When the reaction [C2H3O2]* + Ta(NMe2)5 → NMe2* + [C2H3O2]Ta(NMe2)4 (Ta(NMe2)5 = pentakis(dimethylamido)tantalum) at a full inhibitor layer of acetic acid (bound by AcOH + OH* → C2H3O2* + H2O; 3.4 per nm²) on amorphous SiO2 with 4.1 OH per nm² (1.45 nm² cell) is calculated with r2SCAN+rVV10 (remark: not checked against measurements; from a constrained structure, not a true saddle; one patch of a glass that a learned potential made; the slab has a lower form), the TS energy relative to separated reactants is 1.29 eV and the activation barrier relative to the adsorbed state is 2.08 eV.